Hf2FeRu (space group P4/mmm) by DFT (r2SCAN) → Hf 5d electron count per atom (filled states) 3.0, mean energy of the filled hafnium 5d states measured from the Fermi level -2.58 eV, Fe 3d electron count per atom (filled states) 6.9, mean energy of the filled iron 3d states measured from the Fermi level -1.58 eV, Ru 4d electron count per atom (filled states) 7.4, mean energy of the filled ruthenium 4d states measured from the Fermi level -2.71 eV
IrAs3O9 (space group P-1, No. 2) by DFT (r2SCAN) → E_hull 77 meV atom⁻¹, crystal binding energy relative to isolated atoms 4.26 eV/atom, mass per unit volume 4.58 g/cm^3, ΔE_f with SOC -1.085 eV/atom